DFT results

Within r2SCAN with HSE06's shift, melt-quenched amorphous La2O3-TiO2-Nb2O5-GeO2 (molar ratio 34.6:29.4:12.5:23.5) (remark: a learned potential made the glass) is found to have a theoretical optical gap E_opt from Tauc extrapolation of 4.71 eV and a refractive index at a wavelength of 633 nm of 2.039.
amorphous Ta64La31Hf5 oxide was studied in r2SCAN with HSE06's shift (remark: a learned potential made the glass), where its theoretical optical gap E_opt from Tauc extrapolation equals 4.94 eV and its refractive index at a wavelength of 633 nm equals 2.076.
melt-quenched amorphous La2O3-Sc2O3 (50 mol% Sc2O3, balance La2O3) was studied in r2SCAN with HSE06's shift (remark: a learned potential made the glass), where its theoretical optical gap E_opt from Tauc extrapolation equals 5.21 eV and its refractive index at a wavelength of 633 nm equals 2.097.
Within r2SCAN with HSE06's shift, melt-quenched amorphous Bi2O3-Al2O3-TeO2 (molar ratio 40.4:35.1:24.6) (remark: a learned potential made the glass) is found to have a theoretical optical gap E_opt from Tauc extrapolation of 3.56 eV and a refractive index at a wavelength of 633 nm of 2.140.